First-principles data

PBEsol gives Ho2Pt (#62) a mass density of 12.35 g/cm^3 and a DOS at the Fermi level of 0.91 per eV per atom.
band alignment (HSE06, as a correction to r²SCAN+rVV10) predicts that a (0001) slab of N4Si2W (#194) has a HSE06 driving force for photocatalytic H₂ evolution at pH 7 of 1.19 eV, an OER driving force of photogenerated holes at pH 7 from HSE06 of 0.16 eV and a limiting overpotential available for splitting neutral water on the most stable crystal face at the HSE06 level of 0.16 eV.
r2SCAN predicts that the (10-11) surface of Zn3IO6 (R3) has a surface energy σ of 0.7 J/m2.
r2SCAN predicts that SbTiZn (#129) (remark: the magnetic order is undecided) has a magnetic moment per atom of 0.1 Bohr magnetons per atom.
r²SCAN+rVV10 predicts that YSb3Se6 (P21/m) has a volume of 28 A^3/atom.
r2SCAN predicts that CoLaY2 (#62) has a ΔHf of 0.0 eV/atom.
RPBE predicts that a (110) slab of Dy2Ga9Ir3 (#63) has a WF of 4.3 eV.
r2SCAN predicts that CTa3 (#194) has a volume of 15 A^3/atom.
r²SCAN+rVV10 gives F16GeZn7 (#6) a hole self-trapping energy of 1.48 eV and a hole polaron level depth (ε_pol − E_VBM) of 2.93 eV.
r2SCAN predicts that a (110) slab of Al2CuN4P (#121) has a surface energy σ of 2.4 J/m2.
HSE06 predicts that Mg4InSbTe4 (P21) has a calculated smallest valence-to-conduction band separation at the same k-point of 2.32 eV and a mass density of 4.10 g/cm^3.
r2SCAN predicts that a (001) slab of AuNi3Pd2 (#2) has a surface energy σ of 1.2 J/m2.